Calculated properties

Crystal, Symmetry, System, Functional, Remark, Result, lab value
TiAl, P-6m2, -, GGA-PBEsol, -, mean density of states in a window of roughly ±0.2 eV centred on E_F 1.214 states/eV per atom; mean carrier speed at the Fermi energy 3.001 10⁵ m/s, -
TaRb3O8, I-42m, "neutral O vacancy (site 1 of 2), 24-atom simulation cell", GGA-PBE, -, theoretical largest spacing between adjacent energy levels near the Fermi level 3.136 eV; theoretical E_gap (HOMO-LUMO) 3.136 eV, -
MoWB2, I-4m2, -, GGA-PBEsol, -, lattice constant a 3.113 Å; cell parameter along the c axis 16.89 Å; density 12.23 g/cc; mean distance to the closest neighbouring atom 2.091 Å; closest atom–atom distance 1.874 Å, -
hcp Y, P63/mmc, "neutral vacancy, 36-atom supercell, referenced to the pure elements", DFT-LDA, doubtful: it includes the strain energy of another functional's geometry, defect formation enthalpy ΔH_f 2.3 eV, -
NbW2MoSe8, P-6m2, -, r²SCAN, -, mean density of states in a window of roughly ±0.4 eV centred on E_F 0.226 states/eV per atom, -
rock-salt BaTe, Fm-3m, -, GLLB-SC, -, theoretical VBM–CBM gap 3.1 eV, -
LiBGeO4, I-4, "(100) surface, 6.8 Å film", HSE06@PBE, -, ionization energy 8.5 eV, -
rock-salt BaS, -, "(110) surface, 9.1 Å thick film", GGA-PBE, -, ionization energy 3.9 eV, "BaS (cubic, Fm-3m): ionisation energy 4.9 eV (298 K, photoelectric threshold)"
BNbO4, I41/amd, "(110) surface, 8.9 Å film", HSE06@PBE, -, ionization energy 9.1 eV, -
NbSiAs, P4/nmm, "substitutional In on the Si site, sublattice concentration 1/8", r²SCAN, -, lattice constant a 3.538 Å; cell parameter along the c axis 7.958 Å; mean dopant–neighbour distance over the 8 closest atoms 2.672 Å; ΔV/V (per-atom volumes) 2.584 %, -
Li4RhH4, I4/m, "F substituting for H, 1 in 16", GGA-PBE, -, mean density of states in a window of roughly ±0.4 eV centred on E_F 0.137 states/eV per atom, -
Ta2S5, Pmmn, "(010) surface, 14.6 Å thick film", PW91, doubtful: it includes the strain energy of another functional's geometry, surface formation energy 0.5 J/m2, -
Si3GeO8, C2/m, -, GGA-PBE, -, formation energy -2.3 eV/atom, -
NiPdGe2, P21/m, -, PET-OMat-S (machine-learned potential), -, K_0 124 GPa, -
InGa2AlSb4, Pmm2, "Hg substituting for Al, under -1.6% of biaxial strain in the (001) plane ({001} on the underlying tetragonal axes), 1 in 4", GGA-PBE, -, theoretical E_gap (HOMO-LUMO) 0.000 eV, -
Cd2SeTe, R3m, -, MACE-MPA-0+D3(BJ) (machine-learned potential), -, formation energy -0.5 eV/atom, -
zinc-blende InP, F-43m, "(110) surface, 12.6 Å film", PBE+D3(BJ), -, ionization energy 5.3 eV, "ionisation energy 5.69 eV ((110) face, photothreshold)"
ZnHgSe2, R3m, "substitutional Au on the Hg site, sublattice concentration 1/7", GGA-PBE, doubtful, net spin magnetic moment per cell 0.255 μB; largest single-site spin moment (m_max) 0.051 μB, -
cristobalite-type BPO4, I-4, "neutral Li at an interstitial site, 30-atom simulation cell", GGA-PBEsol, -, theoretical largest spacing between adjacent energy levels near the Fermi level 7.003 eV; theoretical E_gap (HOMO-LUMO) 0.000 eV, -
Te3Se5, Pm-3m, -, PET-OMAD-S (machine-learned potential), -, K_0 70 GPa, -
InSc5N6, P-3m1, "neutral Sc vacancy (site 1 of 3), 36-atom simulation cell", r²SCAN, -, mean outward displacement of first-shell atoms from the defect site 0.157 Å; maximum atomic displacement in the host lattice 0.160 Å, -
Nb3TaN4, P-6m2, -, GGA-PBE, -, mean density of states in a window of roughly ±0.4 eV centred on E_F 0.106 states/eV per atom, -
WSSe, -, "substitutional N on the S site in a sheet, sublattice concentration 1/12", HSE, -, theoretical largest spacing between adjacent energy levels near the Fermi level 1.435 eV; theoretical E_gap (HOMO-LUMO) 0.713 eV; net spin magnetic moment per cell 1 μB; largest single-site spin moment (m_max) 0.242 μB, -
Ga4Sb3P, P-43m, -, r²SCAN, -, mean atomic volume 27 Å^3/atom, -